Simulation summary

With r²SCAN, we obtain for interstitial H in monoclinic HfO2 (P21/c) (net spin 0 μB at charge +1 and 1 μB at charge 0, in a metastable form at charge 0) (remark: one charge is never the lowest (negative U); one charge would lose its carrier to a band; the host also self-traps holes; such values missed their lab check) a free-to-bound emission linewidth at 0 K (hole capture in charge state 0) of 0.52 eV.
With DD-r²SCAN, we obtain for rhodium incorporated on the gallium sublattice in wurtzite GaN (P6_3mc) (net spin moment: 0 μB for charge +2, 1 μB for charge +1) (remark: such values missed their lab check) an emission linewidth at 0 K for electron capture by the +2 charge state of 0.43 eV.
Calculations on interstitial titanium in beta-Si3N4 (net spin moment: 3 μB for charge +1, 2 μB for charge 0) with DD-r²SCAN (remark: one charge is never the lowest (negative U); such values missed their lab check) yield a free-to-bound emission linewidth at 0 K (hole capture in charge state 0) of 0.62 eV.
With DD-r²SCAN, we obtain for a silicon divacancy in 4H-SiC (kk configuration on Si sites, total magnetic moment 2 μ_B for q = 0 and 3 μ_B for q = -1) (remark: the same atoms are lower as another defect; the spin is unsure; may be a broken-symmetry spin state; such values missed their lab check) an emission linewidth at 0 K for electron capture by the 0 charge state of 0.34 eV and a free-to-bound emission linewidth at 0 K (hole capture in charge state -1) of 0.42 eV.